compound, space group, system, theory, remark, result
monoclinic Ni₂CoPtGe₂Si₂, Pm, -1% (010) biaxial strain, r2SCAN, -, density of states within about 0.2 eV of the Fermi level 0.278 states/eV per atom
trigonal Ga₂Au₂SSe₃, P3m1, -, LDA, doubtful, density of states at the Fermi level 0.179 states/eV per atom